DFT results

crystal; symmetry; system; functional; remark; result; experimental value
tetragonal AlB4N5; I-4m2; -2% uniaxial deformation along [110]; GFN1-xTB (tight binding); -; computed smallest direct gap 2.130 eV; -
orthorhombic ZrCu2Si2; Fmmm; -; DFT-LDA; -; atomic volume 14 Å³ per atom; -
rhombohedral Sc2NS; R3m; -; PET-OMat-S (machine-learned potential); without LO-TO splitting; top zone-centre optical mode 438 cm^-1; -
tetragonal Mn4Ru2AlGa5; I4mm; -; DFT (r2SCAN); not the ground state; "D_calc 7.818 g/cc; ⟨d_NN⟩ 2.610 Å; a-axis length 4.275 Å; unit-cell parameter c 18.54 Å; mean interatomic distance between aluminum and its 8 nearest neighbouring atoms 2.622 Å; mean interatomic distance between gallium and its 8 nearest neighbouring atoms 2.642 Å"; -
tetragonal VSbO5; P4/nmm; -; HSE06+D3; doubtful: two programs disagree under rVV10; unit-cell parameter c 4.263 Å; -
In4AlP4Sb; R3m; -; r²SCAN50; -; computed band gap 2.2 eV; -
orthorhombic HfV2WN4; Pmm2; constrained to the HfNb2WN4 lattice; HSEsol; -; computed band gap 0.0 eV; -
tetragonal CoRh2Pt; I-4m2; -; HSEsol; -; net spin moment 0.8 Bohr magnetons per atom; -
tetragonal AgCuPS4; I-4; biaxially strained by -1.5% in the (001) plane; AM05; -; mean density of states in a window of roughly ±0.2 eV centred on E_F 0.708 states/eV per atom; -
trigonal Ga2Al2N3P; P3m1; biaxially strained by +0.8% in the (0001) plane; DFT (r2SCAN); -; softest optical mode frequency at q = 0 (negative if unstable) 79.86 cm^-1; -
Zn2STe; R3m; +5.4% shear strain between [0001] and [1-100]; DFT (PBEsol); -; "energy difference ΔE with respect to the unstrained lattice 5.167 meV per atom; shear stress 1.323 GPa"; -
tetragonal LaAu2ZnGa; I-4m2; -; DFT (PBEsol); -; softest optical mode frequency at q = 0 (negative if unstable) 40.05 cm^-1; -
GeS2; P42/nmc; +3.6% shear strain between [100] and [001]; LDA (VWN); -; computed band gap 0.9 eV; unstrained GeS2 (phase not stated): band gap 3.4 eV
stibnite (antimony trisulfide); -; -; HSE06+D3(BJ); without LO-TO splitting; top zone-centre optical mode 357 cm^-1; -
tetragonal CaLaCeZn; I4/mmm; -; PET-OMat-S (machine-learned potential); without LO-TO splitting; top zone-centre optical mode 153 cm^-1; -
cubic MnFe3; Pm-3n; -; DFT (r2SCAN); doubtful: the cells may be in different spin or electronic states, so their differences needn't come from the stated change; ΔE_f 0.2 eV/atom; -
cubic Mg2SiSe4; Fd-3m; -; DFT (r2SCAN); -; atomic volume 22 Å³ per atom; -
tetragonal Ti2Rh; I4/mmm; biaxially strained by -1.2% in the (001) plane; HISS; doubtful: the average over energy may be far from the value at the Fermi level itself, and can even change the other way; mean density of states in a window of roughly ±0.2 eV centred on E_F 0.329 states/eV per atom; -
tetragonal Sr2CaInO; P4/mmm; -; DFT (PBEsol); without LO-TO splitting; top zone-centre optical mode 315 cm^-1; -
tetragonal Zn2GeSiSb4; I-4; -; DFT (r2SCAN); -; "D_calc 5.334 g/cc; ⟨d_NN⟩ 2.614 Å; a-axis length 6.091 Å; unit-cell parameter c 12.06 Å; mean distance d_avg of the 4 nearest atoms from the Sb site 2.629 Å"; -
monoclinic In5P4Sb; Cm; +1% uniaxial deformation along [100]; Hartree-Fock; -; "energy difference ΔE with respect to the unstrained lattice 1.046 meV per atom; axial stress under uniaxial loading (tensile positive) 1.187 GPa"; -
KHfF5; Immm; -; SevenNet-0 (machine-learned potential); -; atomic volume 20 Å³ per atom; -
L12 Pd3Au; Pm-3m; -; DFT (PBEsol); -; ΔE_f 0.0 eV/atom; -
hexagonal CdPbSSe; P-6m2; -; hybrid DFT (HSE06); -; ΔE_f -0.6 eV/atom; -